formula, space group, case, functional, result
ordered Ti0.5Zr0.5N, P4/mmm, -, PBEsol, elastic Debye temperature 781.9 K
ordered Sn0.5Ge0.5S, -, 2D form, LDA, ionization potential 5.1 eV
B3Al2As5, C2, -, PBE+D3(BJ), hole mass (harmonic mean over directions) 0.234 m_e
In2Sc2YN5, Immm, (100) plane strained biaxially by +2%, MACE-MPA-0 (machine-learned potential), "energy relative to the unstrained cell 11.24 meV/atom; mean in-plane stress, positive in tension 6.867 GPa"